OH-terminated amorphous SiO2 (4.1 OH nm⁻²), surface O atom (bonded to Si, and to Mo of the adsorbate; 0.4 Å below the adsorbate-free surface's top heavy atom) beside the adsorbed product of the step O-H* + O-MoCl4* → (O)2MoCl3* + HCl (earlier: MoCl5 binds at O-H and loses Cl as HCl), surface coverage 0.69 nm⁻² by r²SCAN on r²SCAN+rVV10 geometries (remark: one small patch, and a learned potential made the glass; the surface is metastable, as it has a lower form; the product may have lower forms) → initial-state Bader charge of O (no core hole) -1.29 e, Bader charge on O in the core-hole state, including the charge of the hole -0.80 e
monoclinic HfO2 (P21/c, #14), pair made of substitutional Lu on the Hf site and substitutional S on the O site, charge +3, on the O site with 3 Hf at 2.04 to 2.14 Å, atom: O with 1 S at 1.58 Å, 1 Hf at 2.21 Å and 1 Lu at 2.33 Å, 1.6 Å from the defect by r2SCAN → ground-state partial charge on oxygen from Bader analysis -1.30 e, shift in the QTAIM atomic charge of O from its value in the defect-free crystal 0.00 e